Simulation summary

crystal & space group & system & functional & result \\
\hline
Ac2Cu2O5 & Pbam, #55 & - & r²SCAN linear response & mean-field Néel temperature T_N from linear-response theory 425 K \\
BaOs2O6 & P-31m, #162 & transition: Néel & r²SCAN linear response & mean-field Néel temperature T_N from linear-response theory 1011 K; Curie-Weiss temperature from linear response -1079 K \\